Crystal; Space group; System; Functional; Result
MnBe4N4F; I-4; -; r²SCAN+rVV10; "density 3.39 g/cm³; energy above competing phases 130 meV/atom; cohesive energy 5.18 eV/atom"
Rh6LaSi4; P-6m2; -; r²SCAN; net moment 0.00 μB/atom
Cr3AlO6; R3; -; PBE; "density 4.86 g/cm³; energy above competing phases 21 meV/atom; cohesive energy 5.66 eV/atom"
SrZrN2; R-3m; -; rev-vdW-DF2; "density 5.93 g/cm³; energy above competing phases -94 meV/atom"
PdSrKSb; Ama2; -; r²SCAN; net moment 0.00 μB/atom
RbSiF5; R32; -; HSE06; calculated band gap 8.83 eV
HgAgRbO2; C2/c; nonmagnetic calculation; r²SCAN+rVV10; "shear modulus 10 GPa; Young's modulus 28 GPa"
VNbLaBaO6; Pc; -; r²SCAN; "largest atomic moment 1.89 μB; magnetisation 0.00 T; lead of parallel spins over the best other order -70 meV per magnetic atom"
NiNa3F6; C2/m; -; r²SCAN+U; energy of formation -2.56 eV/atom
cubic CsPbCl3; Pm-3m; temperature: 500; self-consistent phonons (a learned potential corrected by PBEsol, on DFT's structure as the potential relaxed it when warm); "temperature from which it is stable by SCPH in a potential corrected to PBEsol 590 K; anharmonicity σ, without zero-point motion, at 500 K by SCPH in a potential corrected to PBEsol 0.62"
TiGeI6; R-3; -; rev-vdW-DF2; density 4.70 g/cm³
AgLi2F6; P42/mnm; compare: mixture; LDA against the same mixture; energy in LDA above the mixture of its competing phases 2 meV per atom